First-principles data

## NbW₆Mo in #123, neutral antisite molybdenum on the niobium sublattice, 32-atom cell, from the pure elements
PET-OMAD-S (machine-learned potential) results
formation enthalpy: 0.18 eV

## Rh₂MoO₆ in #136, neutral oxygen self-interstitial, 36-atom cell, from the pure elements
r²SCAN results
formation enthalpy: 2.45 eV

## Zn₃SSeTe in #44, neutral sulfur vacancy, 30-atom cell, from the pure elements
r²SCAN results
remark: doubtful: it includes the strain energy of another functional's geometry
formation enthalpy: 3.94 eV

## LaYPd₅Ga₂ in #123, neutral antisite lanthanum on the yttrium sublattice, 36-atom cell, from the pure elements
PET-OMat-S (machine-learned potential) results
formation enthalpy: -0.12 eV

## Sr₂CoReO₆ in #14, neutral rhenium vacancy, 40-atom cell, from the pure elements
WC results
remark: not the ground state; doubtful: it includes the strain energy of another functional's geometry
formation enthalpy: 5.06 eV

## Hf4MoC5 in R-3m, neutral C vacancy (site 2 of 3), 30-atom cell, from the pure elements
PET-OMat-S (machine-learned potential) results
formation enthalpy: 1.22 eV

## Sc6As5Te in C2/m, neutral Te-on-As antisite (site 1 of 3), 36-atom cell, from the pure elements
WC results
remark: doubtful: it includes the strain energy of another functional's geometry
formation enthalpy: 0.43 eV

## CdSnZn2O4 in Pm, neutral Cd-on-Zn antisite (site 2 of 2), 32-atom cell, from the pure elements
r2SCAN+D3(BJ)-ATM results
remark: doubtful: a label or description may not fit the structure that was computed
formation enthalpy: 0.98 eV

## HfNiP in #62, neutral nickel vacancy, 24-atom cell, from the pure elements
r2SCAN+rVV10 results
formation enthalpy: 0.96 eV

## Ti6IrGe2 in P-62m, neutral O interstitial, 27-atom cell, from the pure elements
GGA-PBEsol results
formation enthalpy: -3.74 eV

## BaNi4Au8 in I4/mmm, neutral O interstitial, 26-atom cell, from the pure elements
HSE06 results
remark: doubtful: it includes the strain energy of another functional's geometry
formation enthalpy: 0.46 eV

## MgRh₂PdB in #123, neutral antisite rhodium on the magnesium sublattice, 30-atom cell, from the pure elements
MACE-MPA-0 (machine-learned potential) results
formation enthalpy: 3.00 eV

## hexagonal Li3Sb in P63/mmc, neutral Li vacancy (9-fold site), under +2.4% of biaxial strain in the (0001) plane, 24-atom cell, Sb-rich
WC results
remark: doubtful: it includes the strain energy of another functional's geometry
formation enthalpy: 0.86 eV

## Rb₂LiRhH₆ in #164, neutral lithium vacancy, 60-atom cell, from the pure elements
r2SCAN+rVV10 results
formation enthalpy: 3.69 eV

## CsK₃Au₂Sb₂ in #6, neutral potassium vacancy (site 2 of 3), 32-atom cell, from the pure elements
r²SCAN results
formation enthalpy: 1.32 eV

## Li₂YScSe₄ in #10, neutral antisite yttrium on the lithium sublattice (site 2 of 2), 32-atom cell, from the pure elements
SCAN+rVV10 results
remark: doubtful: it includes the strain energy of another functional's geometry
formation enthalpy: -0.58 eV

## MgAgZn₂Se₄ in #121, neutral antisite silver on the magnesium sublattice, 32-atom cell, from the pure elements
rev-vdW-DF2 results
remark: doubtful: it includes the strain energy of another functional's geometry
formation enthalpy: 2.54 eV

## RbAg₃Br₆ in #1, neutral bromine vacancy (site 6 of 6), 30-atom cell, from the pure elements
LDA results
remark: doubtful: it includes the strain energy of another functional's geometry
formation enthalpy: 1.27 eV

## MnFe2Pt2Ni5 in C2/m, neutral Pt-on-Ni antisite (next to 4 Fe, 3 Mn, 4 Ni and 1 Pt), 30-atom cell, from the pure elements
r2SCAN+rVV10 results
remark: doubtful: it includes the strain energy of another functional's geometry
formation enthalpy: -0.48 eV

## Ta2V2CN3 in P3m1, neutral C interstitial, 32-atom cell, from the pure elements
PET-OMat-S (machine-learned potential) results
formation enthalpy: 1.43 eV

## Rh₃Pt₁₃ in #38, neutral rhodium vacancy (next to 11 Pt and 1 Rh), 32-atom cell, Rh-rich
PET-OMAD-S (machine-learned potential) results
formation enthalpy: 1.07 eV

## VCuAl in I4mm, neutral V-on-Al antisite, 27-atom cell, from the pure elements
LDA results
remark: doubtful: it includes the strain energy of another functional's geometry
formation enthalpy: 0.87 eV

## Pb2Sn2SSe3 in R-3m, neutral S vacancy, 32-atom cell, from the pure elements
PET-OMAD-S (machine-learned potential) results
formation enthalpy: 1.92 eV

## ordered Sn₀.₁₂₅Ge₀.₁₂₅Si₀.₇₅ in #25, neutral silicon vacancy (site 3 of 6), 32-atom cell, from the pure elements
LDA results
remark: doubtful: it includes the strain energy of another functional's geometry
formation enthalpy: 1.96 eV

## Li2BaMnV2O8 in P-3, neutral V-on-Li antisite, 42-atom cell, from the pure elements
vdW-DF2 results
remark: doubtful: it includes the strain energy of another functional's geometry
formation enthalpy: 2.74 eV

## SrCa2In2Ge in Cmcm, neutral In vacancy, 36-atom cell, from the pure elements
GGA-PBEsol results
formation enthalpy: 1.33 eV

## CdHg4S2Se3 in Imm2, neutral Hg vacancy (site 1 of 4), 30-atom cell, from the pure elements
PET-OMat-S (machine-learned potential) results
formation enthalpy: 2.16 eV

## BaNi₃Zn₂ in #191, neutral barium vacancy, 36-atom cell, from the pure elements
GGA-PBEsol results
formation enthalpy: 1.59 eV

## Mg₂CdO₃ in #9, neutral magnesium vacancy (site 2 of 2), 36-atom cell, from the pure elements
r²SCAN results
formation enthalpy: 9.15 eV

## Rb₂TeO₄ in #139, neutral interstitial hydrogen, 35-atom cell, from the pure elements
HSE06 results
remark: doubtful: it includes the strain energy of another functional's geometry
formation enthalpy: 0.35 eV

## Ti3C2As in P63/mmc, neutral C vacancy, 48-atom cell, from the pure elements
PET-MAD-S 1.6 (machine-learned potential) results
formation enthalpy: 2.72 eV

## Ga₂Si₂O₇ in #12, neutral antisite silicon on the gallium sublattice, 33-atom cell, from the pure elements
r²SCAN results
formation enthalpy: 0.66 eV